Computed values

Task: estimate the hybrid DFT (HSE06) result for PdAu4In [C2/m] (remark: doubtful: it includes the strain energy of another functional's geometry).
Answer: enthalpy of formation -0.22 eV/atom

Q: What does PET-OMat-S (machine-learned potential) give for ZrNb₃C₂N₂ [P4/mmm]?
A: The enthalpy of formation is -0.93 eV/atom.

Task: estimate the MACE-MPA-0 (machine-learned potential) result for BaCaAl₄Se₄Te₄ [C222].
Answer: enthalpy of formation -1.05 eV/atom

Q: What does DFT-PBEsol give for Tl₂HgBr₄ [C2/m]?
A: The enthalpy of formation is -0.77 eV/atom.